Q: What does PBEsol on HSE06 geometries give for the complex formed by an Al-for-Sn substitution and a Ta-for-Sn substitution in rutile tin dioxide in P4₂/mnm (charge +1, spin 1/2, about Cs symmetry, nucleus: Ta with 6 O at 1.92 to 2.06 Å, part of the defect, 4.7 Å from the atom with the most spin) (remark: transition-metal guests' couplings missed their lab check; the PAW potential made test molecules' isotropic parts too large; the isotropic part lacks core polarization)?
A: The isotropic hyperfine coupling constant of ¹⁸¹Ta is -1.86 MHz.

Q: What does PBEsol on HSE06 geometries give for the complex formed by a Ta-for-Hf substitution and N in an interstitial position in monoclinic hafnium oxide in P2₁/c (charge +1, spin 1/2, about C1 symmetry, nucleus: Ta with 7 O at 2.00 to 2.27 Å and 1 N at 2.10 Å, part of the defect, 2.1 Å from the atom with the most spin) (remark: transition-metal guests' couplings missed their lab check; this charge is never the stable one; the PAW potential made test molecules' isotropic parts too large; the isotropic part lacks core polarization)?
A: The isotropic hyperfine coupling constant of ¹⁸¹Ta is -33.7 MHz.

Task: estimate the HSE06 hybrid DFT result for a Ta-for-Ti substitution in rutile titanium dioxide (charge 0, spin 1/2, about C2v symmetry, nucleus: Ta with 6 O at 1.96 to 1.99 Å, part of the defect, 8.86 Å from the atom with the most spin) (remark: transition-metal guests' couplings missed their lab check; the defect's images may have set the spin's place; the PAW potential made test molecules' isotropic parts too large; the isotropic part lacks core polarization; in a test radical the isotropic part was over 25% off the all-electron value).
Answer: isotropic hyperfine coupling constant of ¹⁸¹Ta 1.86 MHz